Compound, Symmetry, Theory, d_min(Te–any atom) [Å]
P2TeO8, C2/m, PBE+D3(BJ), 1.778
monoclinic Te, "C2/m, No. 12", DFT-PBEsol, 3.144